Calculated properties

| Formula | Symmetry | Case | Theory | Remark | Result |
|---|---|---|---|---|---|
| product complex of the gas-phase reaction Hf(CH3O)3Cp + Si(OH)2(OSiH3)2 → Hf(OSi(OH)(OSiH3)2)(CH3O)2Cp + CH3OH | - | singlet; second reactant: a molecular model of a geminal silanol; surface modeled: silica | ωB97X-D3(BJ) | - | entropy change from the isolated reactants at 298 K and 1 bar -258.0 J/(mol K); overall charge on the first reactant's atoms by Hirshfeld (stockholder) partitioning 0.22 e |
| diffusion of subsurface H toward the Si-terminated CoSi2(111) surface | - | the most weakly bound atom of an adsorbed layer of 10.1 H atoms/nm² (5 per cell), with the others left on the surface, from its most stable site 2.58 to 5.16 Å deep to that up to 2.58 Å deep, no tunneling | rev-vdW-DF2 + harmonic transition-state theory | not checked against measurements; the thin clean slab is slightly more stable with its upper planes slid | log₁₀[k(200 °C)/s⁻¹] 10.1; log₁₀[k(300 °C)/s⁻¹] 10.6; log₁₀[k(400 °C)/s⁻¹] 11.0 |
| gas-phase ligand exchange between TiI4 and Al(CH3)2Cl to form TiClI3 and Al(CH3)2I | - | - | PBE0-D3(BJ)//ωB97X-D3(BJ) | not checked against measurements | 298 K reaction enthalpy 2.6 kJ/mol |
| decomposition of chemisorbed or physisorbed CH2 to surface-bound CH and H on Co/Si-terminated CoSi(100) | - | - | harmonic transition-state theory on RPBE//rev-vdW-DF2 | - | log₁₀ of the forward rate constant k_f (s⁻¹) at 200 °C 5.8; log₁₀ of the forward rate constant k_f (s⁻¹) at 300 °C 7.1; log₁₀ of the forward rate constant k_f (s⁻¹) at 400 °C 8.0; 300 °C reverse rate constant per site at unit coverages, log10(k/s⁻¹) 9.8 |
| gaseous Ta(NH2)5⁺ | - | doublet, cation of: pentaamidotantalum | ωB97X-D3(BJ) | - | minimum center–ligand bond length r(Ta–N) 1.954 Å; maximum centre-to-ligand Ta–N distance 2.323 Å; minimum bond angle θ(N–Ta–N) 80 deg; largest angle subtended at Ta by two N atoms 178 deg |
| θ-Al2O3 | C2/m | F on O's site, in its lowest form at each charge | DFT-HSE06 | not checked against measurements | variation in defect formation energy with Fermi level at the top of the valence band, charge state -1, isotropic volume change of -1.5% 124 meV; variation in defect formation energy with Fermi level at the top of the valence band, charge state -1, isotropic volume change of +1.5% -125 meV; E_form(ε_biax = +2%) − E_form(ε_biax = 0), (001) plane, q = -1, E_F = E_V -460 meV; change in defect formation energy at -1% strain under uniaxial stress along [100], charge state -1, Fermi level at the VBM 22 meV; change in defect formation energy at +1% strain under uniaxial stress along [100], charge state -1, Fermi level at the VBM -27 meV |
| Chevrel phase InMo6S8 | - | r2SCAN structure | DFT-HSE06 | - | ρ₀λ product along a (constant mean free path approximation) 58.2 ×10⁻¹⁶ Ω m²; ρλ along the c axis at constant λ 30.1 ×10⁻¹⁶ Ω m²; ρ×λ figure of merit (constant mean free path, from the isotropic average of the conductivity tensor) 44.4 ×10⁻¹⁶ Ω m² |
| the aqueous cleavage of the Ga-O bond of Ga(OH)2(H2O)-OIn(OH)2(H2O) (a cluster model of an oxide of In, Ga, Zn or Sn, such as IGZO or ITO) by HF with H3O⁺ | - | 3 further explicit waters, etchant at 1 mol/L, its parts already together, a path on which the metal first binds the new group | ωB97M-V/SMD//B3LYP-D4 | this method missed its lab check; includes the metal's uptake of water; the metal may hold too few waters; forms with a further bridge, which can be much lower, were left out | electronic energy of the post-reaction complex with respect to the separated reactants -169.2 kJ/mol |